DFT results

With PBE0-D3(BJ)/SMD//B3LYP-D4, we obtain for Ge-O bond breaking by H<sub>3</sub>PO<sub>4</sub>(aq) in GeO<sub>2</sub> modeled as a Ge(OH)<sub>3</sub>-OGe(OH)<sub>3</sub> cluster (4 extra explicit H2O, [etchant] = 1 M, associative pathway) (remark: this method missed its lab check) a G(product complex) − G(separated reactants) at 25 °C of 5.1 kJ mol⁻¹.
With HSE06 hybrid DFT, we obtain for the Ga vacancy plus 3 H near the interface of Al<sub>2</sub>SiO<sub>5</sub> on GaN(0001) (3.5 Å deep in GaN, interface 1, Ga-face (0001) GaN/Al<sub>2</sub>SiO<sub>5</sub>) (remark: one site in one model; its depth differs with its charge) a total spin magnetisation in charge state +4 of 2 Bohr magnetons and a Hirshfeld spin population of the most spin-polarized atom, N, charge state +4 of 0.77 Bohr magnetons.
Calculations on the ligand transfer F* + SiHCl(CH3)2 → Cl* + SiHF(CH3)2, which hands Cl to a top Sn atom (originally bonded to 5 O and 1 F) on fluorine-terminated rutile SnO<sub>2</sub>(110) at 9.3 F nm⁻² (A = 1.29 nm² per surface cell) with r2SCAN+rVV10 (remark: this method missed its lab check on barriers; a lower path may exist; sensitive to the slab's thickness) yield an activation energy E<sub>a</sub>, referenced to the adsorbed state of 1.09 eV, a transition-state energy relative to the separated reactants of 0.60 eV, an E<sub>TS</sub> − E<sub>products</sub>(ads) of 1.77 eV and a highest overall barrier between any state and a later state, with the desorption step counted of 1.09 eV.
With HSE06 (partly with r2SCAN force constants) + T-matrix and Boltzmann transport, we obtain for a Cd substitutional on Si in beta-Si<sub>3</sub>N<sub>4</sub> (charge state -2, free-carrier scattering neglected, defect concentration 1 × 10²⁰ cm⁻³, T = 300 K, RTA) (remark: the same calculation in r2SCAN missed its lab check on dopants that give free carriers; the defect's scattering is probably a little low; this method makes the pure crystal's conductivity far too high) a ν at 50% cumulative κ<sub>L</sub> of 4.5 THz and a cutoff phonon mean free path for 50% accumulation of κ<sub>lat</sub> of 50 nm.
Calculations on interstitial lithium at a coherent (111) twin boundary in cubic GaP (space group F-43m) (rotational twin, charge state +1) with PBEsol on rescaled r2SCAN geometries (VASP) (remark: not checked against measurements; a relaxation didn't converge; uncertain by about 0.005 eV from the potential step across the fault) yield a minimum segregation energy over sites in the planar fault, for the side of the polar fault on which the defect has the lower energy, negative if bound to the fault of -0.012 eV.
With transition-state theory on r2SCAN+rVV10, we obtain for the etch step (*Ge)2(*GeF)GeF + MeOH(g) → (*Ge)2(*GeF)Ge(OCH3) + HF(g) (MeOH replacing F) on Ge(100)-2×1 with the dangling bond of every dimer atom saturated by one F (1.28 nm² slab model) (remark: this method missed its lab check on barriers; the products lie above the transition state) a log10 of the reaction rate per free site in s⁻¹ from the gas phase at 1 Torr and 250 °C of 4.5, a log10 of the reaction rate per free site in s⁻¹ from the gas phase at 1 Torr and 600 °C of 3.3, a log10 of the forward rate constant (s⁻¹) at 25 °C, starting from the adsorbed reactant of 5.5, a log10 of the forward rate constant (s⁻¹) at 250 °C, starting from the adsorbed reactant of 8.3 and a log10 of the forward rate constant (s⁻¹) at 600 °C, starting from the adsorbed reactant of 9.8.
Calculations on the etch step (*Ge)2(*GeF)SiF + F2(g) → (*Ge)(*GeF)SiF2 + *GeF (F2 breaking the Si-Ge back bond; Ge in place of three of the site's Si neighbours) on Si(100)-2×1 with the dangling bond of every dimer atom saturated by one F (1.18 nm² slab model) with HSE06-D3(BJ)//r2SCAN+rVV10 (remark: not checked against measurements) yield an E(product) − E(separated reactants) of -6.26 eV.
Calculations on a H interstitial defect next to a C vacancy in beta-SiC (3C polytype, charge +3, nearly C3v symmetry, atom: the defect's H, with 2 Si as neighbours) with r2SCAN meta-GGA (remark: the H fills the vacancy) yield a largest principal self-force constant with all other atoms frozen of 2.68 eV/Å², a middle eigenvalue of the on-site force-constant matrix with all other atoms held fixed of 1.68 eV/Å², a smallest eigenvalue of the on-site force-constant matrix with all other atoms held fixed of 1.44 eV/Å² and a H − D isotopic difference in harmonic zero-point vibrational energy (ZPVE) of 38 meV.
Calculations on the dissociation of aqueous [Sr(NH<sub>2</sub>OH)(H<sub>2</sub>O)<sub>7</sub>]²⁺ into [Sr(NH<sub>2</sub>OH)(OH)(H<sub>2</sub>O)<sub>6</sub>]⁺ and H⁺ (ligand, in any protonation state: hydroxylamine) with ωB97M-V/SMD//B3LYP-D4 with 12 explicit outer waters (remark: this method missed its lab check; the method's mean absolute error on like measurements is 1.6 log units) yield an acid dissociation constant (pKa) at 25 °C of 14.0 and a standard Gibbs free energy of reaction at 25 °C of 79.9 kJ mol⁻¹.
Calculations on the vacancy left by removing a top Co atom (originally bonded to 5 F) and 2 F on CoF<sub>2</sub>(110) facet (A = 1.25 nm² per surface cell) with RPBE//r2SCAN+rVV10 (remark: not checked against measurements; its electronic state is in doubt) yield a change in energy once the other metal atoms can change sites of -0.29 eV.
With RPBE on r2SCAN+rVV10 geometries, we obtain for a shorted capacitor of wurtzite Ga0.67Sc0.33N (0001) between C-ended TiC(111) electrodes (8 cation planes thick, ordered alloy with zigzag chains of the rarer cation, rock-salt TiC strained to fit the film, single domain) (remark: not checked against measurements; the electrode is strained by up to 6.3%; an electrode reconstructed; an interface reacted) an electric field across the film thickness (negative when opposing the polarisation) of 0.8 MV/cm.
Calculations on a Li substitutional on Ga next to a Ca substitutional on Ga in monoclinic Ga<sub>2</sub>O<sub>3</sub> (charge 0, spin 1/2, on the Ga site with 4 O at a mean 1.84 Å and the Ga site with 6 O at a mean 2.00 Å, about C1 symmetry, nucleus: Ga with 5 O at 1.87 to 2.04 Å, 3.95 Å from the atom with the most spin) with r2SCAN on HSE06 geometries yield a C<sub>Q</sub>(⁶⁹Ga) of 26.8 MHz and a Voronoi spin population of the atom of 0.001 electrons.